Simulation summary

[r2SCAN] TiGeSb (space group P4/nmm), (100) surface, ending in half a plane of TiGeSb over TiGeSb: work function Φ = 4.5 eV
[r2SCAN] PtSY2 (space group No. 63), (0 2 1) slab, outermost layer Y, subsurface Pt: work function Φ = 3.7 eV
[r2SCAN] C15 Fe2Zr, (1 1 1) slab, outermost layer 3 Fe, subsurface Zr: work function Φ = 4.3 eV
[r2SCAN] cubic perovskite NbO3Sr, (1 1 0) slab, outermost layer SrNbO, subsurface 2 O: work function Φ = 3.7 eV
[r2SCAN] MoWZr (space group No. 74), (1 0 1) slab, outermost layer half a layer of Mo, subsurface Zr: work function Φ = 3.0 eV
[r2SCAN] A15 Ti3Ir (space group Pm-3n), (111) surface, ending in Ir over 3 Ti: work function Φ = 3.7 eV
[r²SCAN+rVV10] PTe3Y4 (space group No. 65), (0 1 0) slab, outermost layer Y2PTe, subsurface Y: work function Φ = 2.9 eV
[r2SCAN] La4Ni2Zn3 (space group No. 10), (0 0 1) slab, outermost layer half a layer of Zn, subsurface La: work function Φ = 3.1 eV